Computed values

V-Fe-Rh compound V2FeRh (space group P4/mmm, no. 123)
functional: r²SCAN
electric field gradient Vzz at V: 0.64 ×10²¹ V/m²
asymmetry parameter of the electric field gradient at V: 0.00
abs(CQ) for V: 0.799 MHz
highest zero-field quadrupole resonance frequency of the V nuclei: 0.171 MHz
electric field gradient Vzz at Fe: 1.43 ×10²¹ V/m²
asymmetry parameter of the electric field gradient at Fe: 0.00

RaBi2O6 (radium bismuth oxide) (space group P-31m, no. 162)
functional: r2SCAN shifted to the HSE06 gap
refractive index extrapolated to infinite wavelength: 2.00
electronic contribution to the dielectric constant: 3.99
n at 589 nm: 2.09
birefringence Δn at long wavelengths: 0.052
birefringence Δn at 589 nm: 0.062
absorption threshold for vertical transitions at α = 1 μm⁻¹: 3.20 eV

BaCuF4 (barium copper fluoride) (space group Cmc21, no. 36)
functional: r²SCAN
net magnetization: 0.0 μ_B/atom

C13H14N2O6 (space group P1, no. 1)
functional: r2SCAN+rVV10
Bader volume averaged over C sites: 8.4 Å3
Bader volume averaged over H sites: 5.6 Å3
Bader volume averaged over O sites: 16.3 Å3
Bader volume averaged over N sites: 12.8 Å3